{"formula": "YSc₃Cu₄", "sg": "P4/mmm, tetragonal", "case": "Ti substitutional on Sc (site 1 of 3), 1 in every 12 substituted", "xc": "PET-OMat-S (machine-learned potential)", "ΔE_sub [eV]": 0.66}
{"formula": "Ba3Ru4Ga4", "sg": "I-43m", "xc": "SG4", "Hill shear modulus [GPa]": 29.56, "polycrystalline Young's modulus (Hill) [GPa]": 78.53, "C11 [GPa]": 100.6, "C12 [GPa]": 64.03, "C44 [GPa]": 40.81}
{"formula": "PdHg", "sg": "P2₁3, cubic", "case": "(0 0 1) face, 13.0 Å thick", "xc": "WC", "remark": "doubtful: it includes the strain energy of another functional's geometry", "specific surface energy [J m-2]": 1.23}
{"formula": "Ca2AuCu3Ge4", "sg": "P-4m2", "xc": "r²SCAN+SOC", "electronic DOS in a window of about ±0.4 eV centered on the Fermi energy [states/eV per atom]": 0.359}
{"formula": "CaLa₄Y", "sg": "P4/mmm, tetragonal", "case": "(1 1 0) face, 10.4 Å thick", "xc": "DFT (r2SCAN)", "mean distance to the closest neighbouring atom [Å]": 3.581, "slab thickness between the outermost nuclei [Å]": 8.391, "minimum distance between any two atoms [Å]": 3.524}
{"formula": "Y₃Co", "sg": "Pnma, orthorhombic", "case": "(1 0 0) face, 3.4 Å thick", "measured": "bulk Y3Co (Pnma): band gap 0 eV (a metal, no gap)", "xc": "hybrid DFT (HSE06)", "calculated band gap [eV]": 0.00}
{"formula": "La₆CO₅", "sg": "C2/m, monoclinic", "xc": "DFT (r2SCAN)", "minimum distance between any two atoms [Å]": 2.550}
{"formula": "NbGaF6", "sg": "P312", "case": "neutral F vacancy, 24-atom cell, from the pure elements", "xc": "DFT (r2SCAN)", "remark": "doubtful: it includes the strain energy of another functional's geometry", "energy of formation [eV]": 4.70}
{"formula": "Ca3Ga4Si2", "case": "(110) film, about 8 Å thick (on the ordered crystal's own axes), with Li for the outermost Ca", "xc": "DFT (PBEsol)", "mean distance to the closest neighbouring atom [Å]": 2.582, "z_max − z_min of the atomic positions [Å]": 6.037, "minimum distance d_min from a substitution site to any atom in the rest of the slab [Å]": 2.622}
{"formula": "ordered Mg₀.₁₂₅Cd₀.₈₇₅Te", "sg": "I4̄2m, tetragonal", "case": "vanadium substitutional on Cd (site 3 of 3), 1 in every 14 substituted", "xc": "r²SCAN+rVV10", "net magnetic moment of the simulation cell (spin only) [μB]": 3, "highest spin moment of any atom [μB]": 2.672}
{"formula": "GaS", "sg": "R3̄m, rhombohedral", "case": "Zr substitutional on Ga, 1 in every 14 substituted", "xc": "r²SCAN+D3(BJ)-ATM", "net magnetic moment of the simulation cell (spin only) [μB]": 1, "highest spin moment of any atom [μB]": 0.456}
{"formula": "LaPdCuSn₂", "sg": "P2₁/m, monoclinic", "case": "(0 1 0) face, 11.1 Å thick", "xc": "hybrid DFT (HSE06)", "calculated band gap [eV]": 0.00}
{"formula": "ordered WSSe₀.₅Te₀.₅", "sg": "P3m1, trigonal", "case": "neutral S vacancy (site 2 of 4), 36-atom host supercell, chemical potentials taken from the elemental phases", "xc": "DFT-LDA", "remark": "doubtful: it includes the strain energy of another functional's geometry", "energy of formation [eV]": 4.16}
{"formula": "Sc2Pd4ZnIn", "sg": "R-3m", "case": "(10-10) surface, 6.5 Å film", "xc": "DFT (r2SCAN)", "specific surface energy [J m-2]": 1.46}
{"formula": "Sc₄AgZn₂Al", "sg": "R3̄m, rhombohedral", "xc": "DFT-LDA", "electronic DOS in a window of about ±0.2 eV centered on the Fermi energy [states/eV per atom]": 0.818}
{"formula": "ScTiIrNi", "sg": "F4̄3m, cubic", "case": "(1 1 0) face, 6.6 Å thick", "xc": "MACE-MPA-0 (machine-learned potential)", "specific surface energy [J m-2]": 1.45}
{"formula": "BeGeN₂", "sg": "Pna2₁, orthorhombic", "case": "(0 1 0) face, 8.9 Å thick", "xc": "DFT (PBEsol)", "specific surface energy [J m-2]": 2.08}
{"formula": "Hf₂WTiC₄", "sg": "R3m, rhombohedral", "case": "Se substitutional on C (next to 3 Hf and 3 W), 1 in every 16 substituted", "xc": "DFT (r2SCAN)", "electronic DOS in a window of about ±0.4 eV centered on the Fermi energy [states/eV per atom]": 0.213}
{"formula": "Hf₄S", "sg": "P2/c, monoclinic", "case": "(0 0 1) face, 8.6 Å thick", "xc": "DFT (PBEsol)", "specific surface energy [J m-2]": 2.13}
{"formula": "RuFeIrSi", "sg": "F4̄3m, cubic", "case": "(1 1 0) face, 6.2 Å thick", "xc": "PBEsol+DMFT", "maximum dynamically screened moment of a d shell in the paramagnetic state [μB]": 2.809, "largest instantaneous d-shell magnetic moment [μB]": 2.967}
{"formula": "Ca₆ZnAl", "sg": "C2/m, monoclinic", "case": "neutral Al vacancy, 32-atom host supercell, chemical potentials taken from the elemental phases", "xc": "PET-MAD-S 1.6 (machine-learned potential)", "energy of formation [eV]": 0.71}
{"formula": "CdAl4As4Se", "sg": "R3m", "case": "(11-20) surface, 8.1 Å film", "xc": "hybrid DFT (HSE06)", "E_vac − E_VBM [eV]": 5.92}
{"formula": "TiRh₂Si", "sg": "I4/mmm, tetragonal", "case": "neutral Ti vacancy, 32 atoms per supercell", "xc": "HSE12s", "electronic DOS in a window of about ±0.4 eV centered on the Fermi energy [states/eV per atom]": 0.258}
{"formula": "La₆Sn₃O₂", "sg": "I4/mmm, tetragonal", "case": "(1 0 1) face, 4.8 Å thick", "xc": "hybrid DFT (HSE06)", "remark": "doubtful: it includes the strain energy of another functional's geometry", "specific surface energy [J m-2]": 0.75}
{"formula": "Sr₄Ir₂CoPt", "sg": "Pm, monoclinic", "xc": "DFT (PBEsol)", "average volume per atom [Å3/atom]": 31.2}
{"formula": "Ce₂O₂S", "sg": "P3̄m1, trigonal", "xc": "DFT (r2SCAN)", "electronic DOS in a window of about ±0.2 eV centered on the Fermi energy [states/eV per atom]": 2.296, "spin polarisation in the vicinity of the Fermi level [%]": 95.77, "highest spin moment of any atom [μB]": 0.795}
{"formula": "antiperovskite La₃PbC", "case": "neutral Pb vacancy, 40 atoms per supercell", "xc": "SCAN", "electronic DOS in a window of about ±0.4 eV centered on the Fermi energy [states/eV per atom]": 0.640}
{"formula": "Y₈CuTe₄Se₃", "sg": "R3̄m, rhombohedral", "case": "neutral Y vacancy (next to 1 Cu, 2 Se and 3 Te), 32-atom host supercell, chemical potentials taken from the elemental phases", "xc": "DFT (PBEsol)", "energy of formation [eV]": 1.95}
{"formula": "KTlO2", "sg": "R-3m", "case": "(11-20) surface, 6.9 Å film", "xc": "hybrid DFT (HSE06)", "mean distance to the closest neighbouring atom [Å]": 2.217, "slab thickness between the outermost nuclei [Å]": 5.928, "minimum distance between any two atoms [Å]": 2.021}
{"formula": "GaAl₂As₂Sb", "sg": "Imm2, orthorhombic", "xc": "DFT-LDA", "electron effective mass [m₀]": 0.07}
{"formula": "Sc2Zn2Al", "sg": "P4/mbm", "case": "(100) surface, 13.4 Å film", "xc": "SG4", "work function φ [eV]": 3.18}
{"formula": "Ir₄BiAs₃S₄", "sg": "R3, rhombohedral", "xc": "PET-OMAD-S (machine-learned potential)", "Hill shear modulus [GPa]": 95.05, "polycrystalline Young's modulus (Hill) [GPa]": 237.6, "highest Γ-point phonon frequency of the simulation cell [cm-1]": 392.0, "mixing energy relative to IrBiS and IrAsS in the P213 structure [meV/atom]": 42.41, "ν_VRH": 0.250, "longitudinal wave velocity of the polycrystalline aggregate [km s⁻¹]": 5.119}